compound, symmetry, case, theory, remark, result
InGa3Al2N6(100), No. 5, film 4.8 angstroms in thickness, DFT-PBEsol, -, IP 5.6 eV
Sr2Cu3Al6, No. 189, -, r2SCAN+D3(BJ)-ATM, -, mean atomic volume 20 Å3/atom
Li5CuO4, No. 12, "Cd on the Cu site (Cd_Cu), 1 of 7 replaced", DFT-PBEsol, doubtful, calculated widest gap in the density of states around E_F 0.449 eV
Ni3Bi2Se2, C2/m, "neutral Se-on-Bi antisite (site 1 of 2), 28-atom cell, from the pure elements", DFT-HSE06, doubtful: it includes the strain energy of another functional's geometry, formation enthalpy 0.6 eV
ordered GeS0.4Se0.4Te0.2, No. 160, "neutral S vacancy (V_S) (site 1 of 2), 40-atom simulation cell", DFT-HSE06, -, calculated widest gap in the density of states around E_F 0.206 eV; calculated energy gap between occupied and unoccupied states 0.167 eV
PbSnSTe(010), No. 8, film 10.7 angstroms in thickness, DFT-r2SCAN, -, IP 4.6 eV
ordered PbS0.5Se0.25Te0.25, No. 166, "Ga on the Pb site (Ga_Pb) (next to 3 S and 3 Se), 1 of 16 replaced", DFT-HSE06, doubtful: it includes the strain energy of another functional's geometry, substitution energy 1.2 eV
tetrapotassium divanadate, No. 12, "Se on the O site (Se_O) (site 1 of 3), x_Se = 3.57%", DFT-HSE06, -, calculated widest gap in the density of states around E_F 4.165 eV; calculated energy gap between occupied and unoccupied states 4.165 eV
TaW2MoAs6, No. 8, "neutral Ta-on-As antisite (Ta_As) (next to 1 As, 1 Mo, 2 Ta and 1 W), 30-atom simulation cell", MS-B86bl, -, density of electronic states g(E) within roughly 0.4 eV on either side of the Fermi level 0.418 states/eV per atom
ScZnIn, P-62m, "(10-10) surface, 19.7 Å film", MS1, doubtful: it includes the strain energy of another functional's geometry, surface energy γ 1.2 J/m²
TlGaO2, Ima2, "(010) surface, 8.0 Å film", MACE-MPA-0 (machine-learned potential), -, surface energy γ 0.6 J/m²
Ga5Al2As7, No. 44, "Zn on the Ga site (Zn_Ga) (site 3 of 3), 1 of 10 replaced", WC, doubtful: it includes the strain energy of another functional's geometry, substitution energy 0.8 eV
Ba2SrAlO, No. 123, -, r2SCAN+rVV10, -, mean atomic volume 31 Å3/atom
ScPd5S, No. 123, -, DFT-HSE06, -, density of electronic states g(E) within roughly 0.4 eV on either side of the Fermi level 0.312 states/eV per atom
SrMgZn, P-6m2, -, DFT-HSE06, -, density of electronic states g(E) within roughly 0.2 eV on either side of the Fermi level 0.732 states/eV per atom; mean Fermi velocity ⟨v_F⟩ 6.260 10⁵ m/s
titanium monosulphide, No. 187, "Cu on the Ti site (Cu_Ti), 1 of 18 replaced", r2SCAN+rVV10+SOC, -, density of electronic states g(E) within roughly 0.4 eV on either side of the Fermi level 0.391 states/eV per atom
WFeCo2, P4/mmm, -, DFT-HSE06, -, density of electronic states g(E) within roughly 0.4 eV on either side of the Fermi level 0.292 states/eV per atom
Ti8C5, R-3m, "Zr substituting for Ti (4-fold site), 3.12% Zr", DFT-HSE06, -, density of electronic states g(E) within roughly 0.4 eV on either side of the Fermi level 0.333 states/eV per atom
ordered ZnTe0.2S0.4Se0.4, No. 1, -, optPBE-vdW, -, mean atomic volume 24 Å3/atom
B11 TiAg, P4/nmm, "(101) surface, 8.1 Å film", DFT (LDA), doubtful, density of electronic states g(E) within roughly 0.2 eV on either side of the Fermi level 0.928 states/eV per atom
barium silicide, No. 191, "Cr on the Si site (Cr_Si), 1 of 24 replaced", DFT-r2SCAN, -, density of electronic states g(E) within roughly 0.4 eV on either side of the Fermi level 0.458 states/eV per atom; spin polarization near E_F -0.47 %; net magnetic moment of the simulation cell (spin only) 3.96 μ_B; largest atomic spin magnetic moment 3.902 μ_B
Cu2ZnSnSe4, I-42m, "Al substituting for Cu, 1 in 8", DFT-HSE06, doubtful: it includes the strain energy of another functional's geometry, substitution energy 0.5 eV
Ti8MoSi3C3, No. 63, long dopant–dopant distance, DFT-PBEsol, -, density of electronic states g(E) within roughly 0.4 eV on either side of the Fermi level 0.558 states/eV per atom; pair interaction energy (negative = attractive) 0.162 eV
Heusler TiPd2Al, Fm-3m, "(110) surface, 6.6 Å film", HISS, doubtful, density of electronic states g(E) within roughly 0.2 eV on either side of the Fermi level 0.327 states/eV per atom
ordered Ta0.5Nb0.5Ru2Rh, No. 123, -, DFT (LDA), -, density of electronic states g(E) within roughly 0.4 eV on either side of the Fermi level 0.954 states/eV per atom
HfRh6Al5(010), No. 65, film 6.3 angstroms in thickness, DFT-r2SCAN, -, surface energy γ 2.0 J/m²
1T-zirconium(IV) telluride, No. 164, "Pb on the Zr site (Pb_Zr), 1 of 9 replaced", HSE06+D3(BJ), -, substitution energy 3.7 eV
Sr3Ni4Cu4, No. 121, "Au on the Cu site (Au_Cu), 1 of 12 replaced", DFT-r2SCAN, -, substitution energy -1.1 eV
Sc4NbCo5(101), No. 123, film 12.1 angstroms in thickness, r2SCAN+rVV10, -, electron work function 3.7 eV
Hf4SnC2Se, No. 187, "Br on the Se site (Br_Se), 1 of 4 replaced", DFT-PBEsol, -, density of electronic states g(E) within roughly 0.4 eV on either side of the Fermi level 0.298 states/eV per atom
RhPd5, No. 65, -, HISS, -, density of electronic states g(E) within roughly 0.2 eV on either side of the Fermi level 1.011 states/eV per atom
LuCuAs2, P4/nmm, "(100) surface, 7.6 Å film", mBEEF, -, density of electronic states g(E) within roughly 0.2 eV on either side of the Fermi level 0.138 states/eV per atom